Calculated properties

Within WC, the FeCu$_2$Al$_4$(0001) surface in #166 (thickness t = 13.2 Å) is found to have a work function Φ of 4.3 eV.
the Nb$_5$WMn$_4$(1 0 1) surface in #123 (thickness t = 12.0 Å) was studied in GGA-PBEsol, where its work function Φ equals 4.2 eV.
The (10-10) surface of La2Ir in P-3m1 (3.6 Å film) was studied in rev-vdW-DF2, where its work function Φ equals 3.2 eV.
Within r2SCAN+SOC, the BaCu$_2$P$_4$(0 1 0) surface in #70 (thickness t = 7.5 Å) (remark: doubtful) is found to have a work function Φ of 3.5 eV.
Within GGA-PBEsol, the Cu$_7$Al$_3$(1 1 0) surface in #12 (thickness t = 7.1 Å) (remark: doubtful: the cells may differ in a second way, such as a distortion that only some of them made, so their differences needn't come from the stated change) is found to have a work function Φ of 4.5 eV.
the Ta$_4$FeRh(1 0 1) surface in #124 (thickness t = 3.9 Å) was studied in HSE06 hybrid DFT, where its work function Φ equals 4.2 eV.
the ScRhCuAl(1 1 0) surface in #216 (thickness t = 6.5 Å) was studied in DFT-LDA, where its work function Φ equals 4.2 eV.
Within r2SCAN+D3(BJ)-ATM, the (110) surface of SrRhZn in Pnma (7.7 Å film) is found to have a work function Φ of 2.9 eV.
the TiV$_2$C$_2$(0 1 0) surface in #71 (thickness t = 8.0 Å) was studied in r2SCAN meta-GGA, where its work function Φ equals 4.1 eV.
the Y$_2$CuGa(1 1 0) surface in #225 (thickness t = 4.9 Å) was studied in DFT-LDA (remark: doubtful), where its work function Φ equals 3.6 eV.
Within GGA-PBEsol, the BaSr$_2$Zn(1 1 0) surface in #123 (thickness t = 8.4 Å) is found to have a work function Φ of 2.6 eV.
the Y$_3$Ru$_2$Zn(1 1 0) surface in #123 (thickness t = 9.6 Å) was studied in GGA-PBEsol, where its work function Φ equals 3.6 eV.
A (100) film of Hf$_2$In$_5$ (~10 Å thick, outermost In replaced by Zn) was studied in HSE12, where its work function Φ equals 3.9 eV.
Within r2SCAN+D3(BJ)-ATM, the Sc$_3$Te$_4$(0 0 1) surface in #12 (thickness t = 6.3 Å) is found to have a work function Φ of 4.9 eV.
Within OFR2, a (110) film of Sr$_4$RhAg$_2$ (slab thickness of about 13 Å, surface indexed in the ordered cell) is found to have a work function Φ of 2.6 eV.
The (001) surface of Fe3Pt2Pd in P2/m (13.0 Å film) was studied in r2SCAN meta-GGA, where its work function Φ equals 4.9 eV.